Within DFT (r2SCAN), an O atom (bonded to 2 In and 1 Zn; 3.27 Å from the defect) at interstitial H (charge +1; as a hydroxyl; nearest metals In at 2.5 Å, In at 2.7 Å, In at 2.7 Å, Zn at 2.8 Å and Zn at 3.0 Å) in amorphous multicomponent oxide with In, Ga and Zn cations in a mole ratio of 5:1:6 (remark: such values missed their lab check; a learned potential made the glass) is found to have a quadrupole coupling C_Q of ¹⁷O of 2.63 MHz and a field-gradient asymmetry η of 0.72.

Within DFT (PBEsol), the 180° domain wall on the (11-20) plane in wurtzite AlN (armchair IDB, ε11 = ε22 = +4% (3 = polar axis)) (remark: not checked against measurements) is found to have a wall energy of 232.1 mJ/m², a barrier for the whole wall to move one step of 171.8 mJ/m² and a change in polarization across the wall of 227.6 μC/cm².

gaseous ZrCpBr (name: bromo(cyclopentadienyl)zirconium) was studied in PBE0-D3(BJ)//ωB97X-D3(BJ) (remark: the singlet is spin-contaminated, so the true gap is probably about twice this), where its electronic energy of the singlet relative to the triplet equals 0.15 eV.

Na adatom on a free-standing 1T-PtS2 monolayer with a nearest-neighbour S divacancy across the layer, one vacancy in the top and one in the bottom face (relaxed adsorption geometry) was studied in r²SCAN+rVV10, where its Bader charge of Na equals 0.89 e, its Hirshfeld moment of Na equals 0.00 μB, its net spin moment equals 1 μB and its shortest Na-Pt distance equals 2.98 Å.

A F atom occupying an O lattice site complexed with H at an interstitial site in monoclinic HfZrO4 [Pc, No. 7] (polar orthorhombic phase, Hf and Zr in alternate (001) planes, charge -2, at a 3-fold site of O, C1 symmetry, atom: the defect's F, with 1 Hf, 1 H, 2 Zr and 4 O as neighbours) was studied in DFT (r2SCAN), where its single-atom (Einstein) wavenumber (stiffest axis, with all other atoms held) equals 420 cm-1, its single-atom (Einstein) wavenumber (middle axis, with all other atoms held) equals 352 cm-1 and its single-atom (Einstein) wavenumber (softest axis, with all other atoms held) equals 268 cm-1.

Within RPBE//rev-vdW-DF2, the reaction MoCp2* + H* → Mo(Cp)* + CpH* on Si-terminated tetragonal MoSi2(112) (remark: this method puts whole depositions too far uphill) is found to have a reaction energy (each species adsorbed separately) of -2.35 eV.

Within scalar-relativistic LDA, an isolated pair of neutral Be and Si atoms (lowest electronic state found, spin-unrestricted) (remark: unlike r2SCAN's) is found to have a net number of unpaired spins (1.2 Å apart) of 0.00.

A Ga atom (bonded to 5 O; 3.87 Å from the defect) at an O vacancy holding one H (charge -1; as H on metal; the missing O was bonded to 2 Ga and 2 Zn; nearest metals Ga at 1.1 Å, Ga at 1.7 Å, Zn at 2.5 Å, Ga at 3.2 Å and Zn at 3.4 Å) in amorphous gallium zinc oxide with an atomic Ga:Zn ratio of 2:1 was studied in HSE06 on r²SCAN geometries (remark: such values missed their lab check; a learned potential made the glass; metals trap two of the electrons, and in HSE06 such forms are almost never as stable as charge +1; includes a lasting rearrangement of the glass; the sign means little, as η is near 1), where its quadrupole coupling C_Q of ⁷¹Ga equals 4.9 MHz.